Computed values

formula, space group, case, method, remark, ionization potential (IP) [eV], experimental value
GeBiSbTe2Se2, -, sheet, LAK, -, 5.72, -
CdZnNa₄S₄(001) surface, I222, 5.4 Å slab, r²SCAN, -, 5.07, -
Bi2Sb2SeTe5, Pm, "sheet, 2 layers", LDA, doubtful, 4.99, -
FeNaF₃(110) surface, Cmcm, 9.0 Å slab, PBE, -, 4.10, -
HfS₂, -, nanosheet, optB86b-vdW, -, 7.03, -
Si₂GeSn(11-20) surface, R3m, "film thickness: 6.1 Å, termination: H", PBEsol, -, 4.73, -
wurtzite AlP(10-10) surface, P6₃mc, 10.0 Å slab, HSE06@PBE, -, 6.19, -
stishovite (SiO2), P42/mnm, "(001) surface, 6.7 Å film", PBE, -, 6.90, SiO2 (amorphous): ionisation energy 9.4 eV